Relaxed structures from a DFT study of the gas-phase protolysis Pt(MeCp)(CH3)3 + PH3 → Pt(MeCp)(CH3)2(PH2) + CH4

They can include metastable forms and fragments. Learned potentials proposed many of the starting structures.

A free molecule (8 C, 15 H, 1 P and 1 Pt atoms, singlet), relaxed in ωB97X-D3(BJ):
25
pbc="F F F"
Pt 0.325 -0.319 -0.113
C 1.229 -1.35 -1.649
H 2.325 -1.302 -1.605
H 0.926 -2.407 -1.577
H 0.897 -0.947 -2.618
C 1.85 -1.066 1.044
H 2.842 -0.874 0.613
H 1.809 -0.604 2.042
H 1.715 -2.154 1.143
C -1.541 2.504 0.239
H -2.566 2.897 0.337
H -1.117 2.87 -0.707
H -0.937 2.914 1.062
C -1.556 1.006 0.279
C -1.83 0.136 -0.823
H -2.069 0.453 -1.837
C -1.807 -1.216 -0.338
H -1.986 -2.11 -0.936
C -1.49 -1.188 1.042
H -1.391 -2.053 1.696
C -1.309 0.187 1.424
H -1.086 0.553 2.426
P 1.667 1.469 -0.64
H 2.255 1.75 0.625
H 2.847 0.851 -1.128
